{"formula": "Pca2_1 HfO₂ (011) slab in vacuum (8 cation layers)", "case": "polar axis c, with 3 × (O replaced by 2 F) on each face per 37 Å² cell", "xc": "r²SCAN+rVV10", "remark": "not checked against measurements", "polar displacement in the film's middle as a share of the bulk's (along the bulk's direction) [%]": 63, "polar displacement of the cations relative to the anions in the film's middle (toward the positive face) [Å]": 0.094}
{"formula": "a free-standing (0001) film of 7 cation layers cut from wurtzite (P63mc) GaN", "case": "2×2 cell, with 3 × (OH⁻ added on the positive face and H⁺ added on the negative face) per 35 Å² cell", "xc": "r²SCAN+rVV10", "remark": "not checked against measurements", "polar displacement in the film's middle as a share of the bulk's (along the bulk's direction) [%]": 101, "polar displacement of the cations relative to the anions in the film's middle (in-plane magnitude) [Å]": 0.000, "polar displacement of the cations relative to the anions in the film's middle (toward the positive face) [Å]": 0.646}
{"formula": "Pca2_1 Hf₀.₅Zr₀.₅O₂ (011) slab in vacuum (8 cation layers)", "case": "polar axis c, Hf and Zr in alternate planes, bare", "xc": "r²SCAN+rVV10", "remark": "not checked against measurements; it may have no barrier to the lower form; only metastable", "polar displacement in the film's middle as a share of the bulk's (along the bulk's direction) [%]": 49, "polar displacement of the cations relative to the anions in the film's middle (in-plane magnitude) [Å]": 0.149, "polar displacement of the cations relative to the anions in the film's middle (toward the positive face) [Å]": 0.053}